{"formula": "tetragonal manganese iridium aluminum boride Mn2Ir5AlB2", "sg": "P4/mbm, tetragonal", "xc": "PBE", "highest spin magnetic moment among all atomic sites [μ_B]": 3.810}
{"formula": "cubic lanthanum cobalt manganese oxide (La2CoMnO6)", "sg": "Fm-3m, cubic", "xc": "LDA", "arithmetic mean of the Voigt and Reuss shear moduli [GPa]": 109.6, "Young's modulus (Voigt–Reuss–Hill average) [GPa]": 283.6, "elastic stiffness constant C11 [GPa]": 396.1, "elastic stiffness constant C12 [GPa]": 145.2, "elastic stiffness constant C44 [GPa]": 100.2, "highest spin magnetic moment among all atomic sites [μ_B]": 2.490}